ordered Sr0.5Ca0.5Te (10-14) surface (space group #166) by r2SCAN+rVV10 => ionization potential 4.78 eV
KLi2VTe4 (1 1 0) surface (space group #121) by r2SCAN+rVV10 => γ_surf 0.27 J m⁻²
Rb2YHfO3N (space group #64) by hybrid DFT (HSE06) => calculated energy gap 3.61 eV
MoGa3Al12Sb15P (space group #160) by r2SCAN+rVV10 => mass per unit volume 4.53 g/cm^3, formation energy with respect to competing phases 102 meV/atom, E_coh 3.45 eV per atom